Within hybrid DFT (HSE06), PdPt₄ in #71 is found to have a theoretical E_gap of 0.0 eV. Within r²SCAN+rVV10, KBSe4 in C2/c is found to have a heat of formation of -0.5 eV/atom. Cs6BrCl5 in C2/m was studied in r²SCAN+rVV10, where its minimum Cs–Cl interatomic distance equals 3.42 Å and its minimum Cs–Br interatomic distance equals 3.56 Å. V₂MoGe₆ in #21 was studied in DFT (r2SCAN), where its mean V Bader volume equals 10.7 Å^3, its mean Mo Bader volume equals 15.3 Å^3 and its mean Ge Bader volume equals 16.0 Å^3. MgAu₆Zn₅ in #71 was studied in DFT (r2SCAN), where its density of states at the Fermi level equals 0.22 per eV per atom. CeRuH₅ in #71 was studied in DFT (r2SCAN), where its net magnetization equals 0.0 μ_B/atom. La₂IrAu₃Ge₄ in #99 was studied in DFT (r2SCAN), where its stiffness matrix element C11 equals 170 GPa, its stiffness matrix element C12 equals 78.2 GPa, its stiffness matrix element C13 equals 94.2 GPa, its stiffness matrix element C33 equals 167 GPa, its stiffness matrix element C44 equals 48.7 GPa and its stiffness matrix element C66 equals 33.2 GPa. Within DFT (r2SCAN), Na₄InSbO₆ in #5 is found to have a mean Na Bader volume of 7.9 Å^3, a mean In Bader volume of 12.1 Å^3, a mean Sb Bader volume of 9.3 Å^3 and a mean O Bader volume of 15.3 Å^3. Within DFT (r2SCAN), Sr4HfTi3O12 in Cmmm is found to have a dE_g/dP of 13.3 meV/GPa, a theoretical dE_g/d ln V of -2.43 eV and an incompressibility K of 183 GPa. Within hybrid DFT (HSE06), MgCrV(PO4)2F2 in P-1 is found to have a theoretical E_g^dir of 3.28 eV. Within DFT (r2SCAN), HfRh in #71 is found to have a mean Hf Bader volume of 13.4 Å^3 and a mean Rh Bader volume of 21.7 Å^3. Y₄Ag₂GaAl in #166 was studied in DFT (r2SCAN), where its volume-normalized absorption cross section of a small nanosphere in water (400–700 nm) equals 18 μm²/μm³ and its volume-normalized absorption cross section of a small nanosphere in water (700–1350 nm) equals 6.0 μm²/μm³. LiBiSnTe₃ in #156 was studied in r²SCAN+rVV10, where its volume per atom equals 30 Å³/atom. CsNiPaS₃ in #11 was studied in r²SCAN+rVV10, where its volume per atom equals 26 Å³/atom. K₂CdFeO₄ in #82 was studied in r²SCAN+U, where its hull distance equals 51 meV atom⁻¹ and its D_calc equals 4.01 g/cm³. Ti₆PdN in #2 was studied in DFT (r2SCAN), where its 3d-projected electron count per Ti site in the occupied bands equals 2.8, its centre of gravity of the occupied Ti 3d states with respect to the Fermi energy equals -1.48 eV, its 4d-projected electron count per Pd site in the occupied bands equals 9.1, its centre of gravity of the occupied Pd 4d states with respect to the Fermi energy equals -4.09 eV, its 2p-projected electron count per N site in the occupied bands equals 4.1 and its centre of gravity of the occupied N 2p states with respect to the Fermi energy equals -5.42 eV. RhSi2O(PO4)3 in P321 was studied in DFT (r2SCAN), where its average electron effective mass equals 37.00 m_e. ZrVPt6 in P4/mmm was studied in DFT (r2SCAN), where its density of states at the Fermi level equals 0.47 per eV per atom. CrMn₂Co in #123 was studied in DFT (r2SCAN), where its real part of the dielectric function at 633 nm equals 9.9 and its ε_2 at 633 nm equals 22. tetraphosphorus octoxide (P₄O₈) in #15 was studied in hybrid DFT (HSE06), where its theoretical E_gap equals 5.6 eV. MgFe2CoC in P4/mmm was studied in DFT (r2SCAN), where its mean net atomic charge of Mg from Bader analysis equals 1.57 e, its mean net atomic charge of Fe from Bader analysis equals 0.04 e, its mean net atomic charge of Co from Bader analysis equals -0.13 e and its mean net atomic charge of C from Bader analysis equals -1.51 e. Within r²SCAN+rVV10, FrTlTe₂ in #140 is found to have a volume per atom of 41 Å³/atom. CuFe₅O₈ in #216 was studied in r²SCAN+U, where its absolute difference between majority- and minority-spin VBM energies equals 0.26 eV and its opposite-spin conduction band edge above the CBM equals 0.52 eV. Mn₂FeRu in #216 was studied in DFT (r2SCAN), where its mean Mn Bader volume equals 11.8 Å^3, its mean Fe Bader volume equals 12.1 Å^3 and its mean Ru Bader volume equals 18.8 Å^3.